DFT results

CsAgSnCl6 (P312, no. 149)
functional: SOGGA11
mean electronic dielectric constant ε_∞: 2.551
directionally averaged long-wavelength refractive index: 1.597

NbTiGeSi3 (C2, no. 5)
functional: optB88-vdW
computed energy band gap: 0.00 eV

YGaAl2N4 (Pmm2)
functional: PET-OMat-S (machine-learned potential)
bulk elastic modulus: 155 GPa

Ti3Cu2Zn (P4/mmm, no. 123)
functional: PBEsol+DMFT
maximum PM-phase persistent d-shell moment: 0.636 μB
largest unscreened (instantaneous) d-shell local moment: 1.754 μB
mass enhancement m*/m: 1.516

BaZn2Si (R-3m, no. 166)
functional: MACE-MPA-0 (machine-learned potential)
minimum optical phonon frequency ω_min at the Γ point (imaginary modes negative): -67.86 cm⁻¹

cesium iodate (CsIO3) (R3m, no. 160), at the lattice parameters of RbIO3
functional: PBEsol
remark: without LO-TO splitting
highest phonon wavenumber at q = 0 (without LO–TO splitting): 709 cm⁻¹

ZnTeO4 (P2/c, no. 13), at p = 8 GPa
functional: PET-OMat-S+D3(BJ) (machine-learned potential)
remark: without LO-TO splitting
highest phonon wavenumber at q = 0 (without LO–TO splitting): 792 cm⁻¹

Ca4Sn2TeSe5 (C2/m)
functional: PBEsol
minimum optical phonon frequency ω_min at the Γ point (imaginary modes negative): 55.60 cm⁻¹

Cr8Al3C (P422, no. 89)
functional: PET-OMat-S (machine-learned potential)
minimum optical phonon frequency ω_min at the Γ point (imaginary modes negative): 60.00 cm⁻¹

CuAgGe4P6 (Cm, no. 8)
functional: MACE-MPA-0 (machine-learned potential)
S-wave velocity of the polycrystalline material: 2.245 km/s
Θ_D (elastic): 276.8 K

Si2CGe (P-4m2, no. 115), uniaxially strained by -1% along [100]
functional: PBEsol
electronic density of states near the Fermi level (within about 0.2 eV): 0.135 states/eV per atom
strain energy: 0.429 meV/atom
σ (uniaxial, tension positive): -0.916 GPa

VMoSi3Ge (Cm, no. 8)
functional: r2SCAN
lattice parameter a: 8.494 Å
b: 3.200 Å
unit-cell edge length c: 6.391 Å
crystal density: 6.261 g/cm3
mean nearest-neighbour (NN) spacing: 2.580 Å
∠(a, c) of the conventional cell: 112.0 deg

theta-manganese mononitride (I4/mmm, no. 139), uniaxially strained by +3% along [110]
functional: AM05
net magnetic moment μ: 0.00 μ_B/atom

MgCd4S2Te3 (R3m, no. 160)
functional: HSE06
E_f: -0.73 eV atom⁻¹

Nb4Co3Ir (I4/mmm), -4.5% uniaxial strain along [110]
functional: r2SCAN
remark: without LO-TO splitting
highest phonon wavenumber at q = 0 (without LO–TO splitting): 278 cm⁻¹

Al5N2PAs2 (R3m, no. 160)
functional: PBEsol
average volume per atom: 16.9 Å^3/atom

BeHgGe2P4 (I-4, no. 82)
functional: HSE06
bulk elastic modulus: 85 GPa

NbCd2 (P6/mmm, no. 191)
functional: AM05+SOC
computed energy band gap: 0.00 eV

ScYAl2N4 (P2/m, no. 10)
functional: PET-OMAD-S (machine-learned potential)
bulk elastic modulus: 197 GPa

Be2Cd3SeS4 (Cm)
functional: r2SCAN
m_h* (harmonic average over directions): 0.435 mₑ

LaLu2Zn (P4mm, no. 99)
functional: AM05
E_f: -0.11 eV atom⁻¹

CuHg2TlTe4 (Cm, no. 8)
functional: r2SCAN+SOC
average volume per atom: 33.1 Å^3/atom

B2 rhodium aluminide (Pm-3m, no. 221)
functional: OFR2
average volume per atom: 13.1 Å^3/atom

InBSb2 (R3m)
functional: PBEsol
average volume per atom: 23.9 Å^3/atom